Nb impurity at the Sigma 3 (111) symmetric tilt boundary about [1-10] in bcc Mo, replacing the least crowded molybdenum atom, one solute atom for every 0.69 nm² | r2SCAN meta-GGA (remark: this method missed its lab check) | ΔE_seg (bulk Mo substitutional reference, negative = exothermic segregation) -0.06 eV